{"formula": "Cs2Al2As2O7", "sg": "Imm2", "xc": "DFT (r2SCAN)", "largest shear thickness coupling k2 [%]": 7.1, "largest clamped film e31f [C/m²]": 0.54, "largest harvesting figure [GPa]": 4.8}
{"formula": "GeO", "sg": "Pca21", "xc": "r²SCAN+rVV10 and r²SCAN", "largest shear thickness coupling k2 [%]": 2.4, "largest clamped film e31f [C/m²]": 0.30, "largest harvesting figure [GPa]": 0.9}
{"formula": "Zr2Ni2InSb", "sg": "I-42d", "xc": "DFT (r2SCAN)", "largest shear thickness coupling k2 [%]": 0.0, "largest clamped film e31f [C/m²]": 0.10, "largest harvesting figure [GPa]": 0.05}
{"formula": "La3CoSiS7", "sg": "P63", "xc": "r²SCAN and HSE06", "largest shear thickness coupling k2 [%]": 6.1, "largest clamped film e31f [C/m²]": 0.83, "largest harvesting figure [GPa]": 3.9}
{"formula": "BaMo2O5(SeO3)2", "sg": "Cmc21", "xc": "DFT (r2SCAN)", "largest shear thickness coupling k2 [%]": 3.1, "largest clamped film e31f [C/m²]": 0.35, "largest harvesting figure [GPa]": 0.91}
{"formula": "Ag2In2TeS3", "sg": "C2", "xc": "r²SCAN+rVV10 and r²SCAN", "largest shear thickness coupling k2 [%]": 5.2, "largest clamped film e31f [C/m²]": 0.36, "largest harvesting figure [GPa]": 1.4}
{"formula": "Na3Ca3AlSb4", "sg": "P63mc", "xc": "r²SCAN+rVV10 and r²SCAN", "largest shear thickness coupling k2 [%]": 3.9, "largest clamped film e31f [C/m²]": 0.46, "largest harvesting figure [GPa]": 1.4}
{"formula": "ordered Mg0.5Hg0.5Te", "sg": "R3m", "xc": "r²SCAN+rVV10 and r²SCAN", "largest shear thickness coupling k2 [%]": 1.1, "largest clamped film e31f [C/m²]": 0.18, "largest harvesting figure [GPa]": 0.3}
{"formula": "half-Heusler TbPtSb", "xc": "DFT (r2SCAN)", "largest shear thickness coupling k2 [%]": 1.2, "largest clamped film e31f [C/m²]": 0.38, "largest harvesting figure [GPa]": 0.85}
{"formula": "Cu2In2TeS3", "sg": "C2", "xc": "DFT (r2SCAN)", "largest shear thickness coupling k2 [%]": 0.8, "largest clamped film e31f [C/m²]": 0.21, "largest harvesting figure [GPa]": 0.3}
{"formula": "BaCaCdSb2", "sg": "Cmc21", "xc": "r²SCAN+rVV10 and r²SCAN", "largest shear thickness coupling k2 [%]": 3.5, "largest clamped film e31f [C/m²]": 0.56, "largest harvesting figure [GPa]": 1.9}
{"formula": "Hg2GeSe4", "sg": "I-4", "xc": "r²SCAN+rVV10 and r²SCAN", "largest shear thickness coupling k2 [%]": 4.7, "largest clamped film e31f [C/m²]": 0.41, "largest harvesting figure [GPa]": 1.2}
{"formula": "CaGa2O4", "sg": "Pna21", "xc": "DFT (r2SCAN)", "largest shear thickness coupling k2 [%]": 5.8, "largest clamped film e31f [C/m²]": 0.38, "largest harvesting figure [GPa]": 1.4}
{"formula": "Ga4SnS7", "sg": "Pc", "xc": "DFT (r2SCAN)", "largest shear thickness coupling k2 [%]": 0.5, "largest clamped film e31f [C/m²]": 0.19, "largest harvesting figure [GPa]": 0.22}
{"formula": "Sr3FeSbO7", "sg": "I4mm", "xc": "r²SCAN+U and HSE06", "largest shear thickness coupling k2 [%]": 4.2, "largest clamped film e31f [C/m²]": 0.58, "largest harvesting figure [GPa]": 2.4}
{"formula": "Y6MgSi2S14", "sg": "P3", "xc": "DFT (r2SCAN)", "largest shear thickness coupling k2 [%]": 20.7, "largest clamped film e31f [C/m²]": 1.65, "largest harvesting figure [GPa]": 13.0}